Calculated properties

At the TASK level, As1 La1 Pd1 Rh1 Sb1(100) surface [#129] (4.5 Å film) shows a calculated VBM–CBM gap of 0.00 eV.
At the HISS+SOC level, the (11-20) surface of HgP2 [Cm] (6.7 Å film) (remark: doubtful: so small a gap may close between the k-points) shows a calculated VBM–CBM gap of 0.04 eV.
According to HSE06, Al2 Ca1 Te4(100) surface [#125] (8.0 Å film) has a calculated VBM–CBM gap of 2.76 eV.
According to r²SCAN, Al2 Au8 Y1(110) surface [#12] (8.1 Å film) has a calculated VBM–CBM gap of 0.00 eV.